Formula, Space group, Functional, Shear modulus (VRH average) [GPa], Polycrystalline Young's modulus (Hill) [GPa], C11 [GPa], C12 [GPa], C13 [GPa], C33 [GPa]
Pt8Ni, #139, EAM (force field), 71.34, 197.3, 383.9, 208.2, 247.5, 351.2